First-principles data

ωB97X-D3(BJ) predicts that the gas-phase reaction Ru(acac)2(CO) + cyclo[NHSiH2NHSiH2] → RuH(cyclo[NSiH2NHSiH2])(acac)2(CO) (second reactant: a molecular model of a silazane ring of two Si; surface modeled: silicon nitride; acac: acetylacetonate) has a first reactant's Hirshfeld charge on ruthenium of 0.49 e.